When In3PuCl6 [P21/c] is calculated with r2SCAN+U, the electrons per atom (filled shells, In 5s) is 1.9, the band centre from the valence band top (filled shells, In 5s) is -2.24 eV, the electrons per atom (filled shells, In 5p) is 0.7, the electrons per atom (filled shells, Pu 6d) is 1.8, the electrons per atom (filled shells, Pu 5f) is 5.2 and the band centre from the valence band top (filled shells, Pu 5f) is -0.64 eV.

When Sc8PdGa2 [C2/m] is calculated with DFT-r2SCAN, the electrons per atom (filled shells, Ga 4p) is 2.9 and the band centre from the Fermi level (filled shells, Ga 4p) is -1.99 eV.

When BaPt2SnSb [P4/nmm] is calculated with DFT-r2SCAN, the electrons per atom (filled shells, Ba 5p) is 6.0, the band centre from the Fermi level (filled shells, Ba 5p) is -13.37 eV, the electrons per atom (filled shells, Pt 5d) is 9.2, the band centre from the Fermi level (filled shells, Pt 5d) is -3.31 eV, the electrons per atom (filled shells, Sn 5s) is 1.5 and the band centre from the Fermi level (filled shells, Sn 5s) is -7.55 eV.

When USe2Cl [Cmcm] is calculated with r2SCAN+rVV10, the electrons per atom (filled shells, U 6d) is 2.5, the electrons per atom (filled shells, U 5f) is 2.8, the band centre from the Fermi level (filled shells, U 5f) is -1.16 eV, the electrons per atom (filled shells, Se 4p) is 4.2, the band centre from the Fermi level (filled shells, Se 4p) is -2.17 eV and the electrons per atom (filled shells, Cl 3p) is 5.2.